[r2SCAN ΔSCF on r2SCAN+rVV10 geometries] hydroxylated monoclinic HfO2(-111), with 2.3 terminal OH and 2.3 bridging OH per nm², surface Hf atom (bonded to 6 O and H; 1.7 Å below the adsorbate-free surface's top heavy atom) beside reacted Ta(NMe2)5 (turned into C10H31N5Ta (with H from the slab, on Hf and O)), coverage 0.76 per nm² (remark: its lab check passed, but had no case like this; its calibration, in a metal, may not carry over; other products may be lower; less sure, as electrons probably drifted into a level that the hole pulls down; less sure for a transition metal in a compound): binding energy E_b of the hafnium 4f7/2 level with respect to the vacuum level of the surface without adsorbates (calibrated to one measured line) = 21.50 eV
[HSE06 ΔSCF on r2SCAN+rVV10 geometries] α-cristobalite SiO2(101) with 4.9 single silanols per nm², Hf atom (in C6H15HfO3; bonded to 3 O, and to 2 O of the surface) of the adsorbed product of the step O-H* + Hf(OEt)4 → O-Hf(OEt)3* + EtOH, coverage 0.61 per nm² (remark: its lab check passed, but had no case like this; its calibration, in a metal, may not carry over; the product may have lower forms; less sure for a transition metal in a compound): binding energy E_b of the hafnium 4f7/2 level with respect to the vacuum level of the surface without adsorbates (calibrated to one measured line) = 21.74 eV